Calculated properties

compound & symmetry & case & theory & remark & net magnetic moment [μB/atom] \\
\hline
potassium hexafluororhenate(IV) & P-3m1 & - & PBEsol+SOC & - & 0.32 \\
Mn2CrGa3 intermetallic & P4/mmm & - & GGA-PBEsol & not the ground state & 0.18 \\
TaWIr3Co3 & Amm2 & at 5 GPa & HSE & - & 0.40 \\
Se5 Te3 V1 W3 & P3m1 & - & HSE & - & 0.14 \\
Mn2Fe3Al4 intermetallic & P-3m1 & - & LDA & - & 0.59 \\
Zr2MnPt9 & P4/mmm & - & WC & - & 0.37 \\
Gd2Rh3Al intermetallic & R-3m & pressurized to 7.5 GPa & rVV10+U & - & 2.38 \\
Cr4PtPd2Ni3 intermetallic & P4mm & - & BLYP & not the ground state; doubtful & 0.19 \\
ReFe2Si3 & Cmmm & on the lattice of MnFe2Si3 & MS-B86bl & - & 0.64 \\
potassium plutonium chloride (K2PuCl6) & C2/m & - & r²SCAN & - & 0.44 \\
CoNi7B4 & Amm2 & - & GGA-PBEsol & - & 0.05 \\
barium scandium iron oxide (Ba3ScFe2O9) & P-3m1 & - & HSE & - & 0.47 \\
KOsF6 & R-3 & - & LDA & - & 0.38 \\
As3 P1 Pu4 & Pm-3m & - & AM05 & - & 2.48 \\
copper chromium tin selenide (Cu2CrSnSe4) & I-42m & - & r²SCAN & - & 0.50 \\
TaMn2S6 & C2/m & spins alternating (010) planes & r2SCAN+D3(BJ) & - & 0.00 \\
Ru3CoAgAl4 & Fmm2 & - & SOGGA11 & - & 0.23 \\
CoAgCu3 intermetallic & R3m & biaxially strained by -3% in the (0001) plane, cell otherwise fixed & vdW-DF-C09 & - & 0.29 \\
Mn2 Se1 Te1 & Pmmn & biaxially strained by +3% in the (001) plane, cell otherwise fixed & HSE & not the ground state & 2.50 \\
chromium mercury oxide (CrHgO2) & R-3m & ++−− spin pattern & LDA (VWN) & - & 0.00 \\
sodium gadolinium oxide (NaGdO2) & R-3m & - & PBEsol+SOC & - & 1.74 \\
MnSO4 & Cmcm & +1.5% shear strain between [010] and [100] & r²SCAN & - & 0.83 \\
MnFe2Pt intermetallic & I-4m2 & - & LDA & not the ground state; doubtful & 0.35 \\
K2NiBr4 & I4/mmm & - & MS0 & - & 0.29 \\
Mn4CoAl5 intermetallic & P4/mmm & - & r²SCAN & - & 1.05 \\
thallium iron chloride (TlFeCl6) & R-3 & - & GGA-PBEsol & - & 0.62 \\
ScMnIr4 intermetallic & F-43m & cell parameters taken from ScMnNi4 & GGA-PBEsol & - & 0.66 \\
CrRuFeAl intermetallic & F-43m & - & LAK & - & 0.84 \\
Bi1 Mn1 N1 O1 & P4/nmm & pressurized to 12 GPa & HSE & - & 0.82 \\
HfFe5 intermetallic & F-43m & (001) in-plane biaxial strain of +2% & r²SCAN & - & 1.97 \\
iron silicide (Fe5Si7) & I4mm & (001) in-plane biaxial strain of -1% & GGA-PBEsol & - & 0.16 \\
nickel manganese niobium oxide (NiMn2NbO6) & P1 & - & HSE & - & 0.10 \\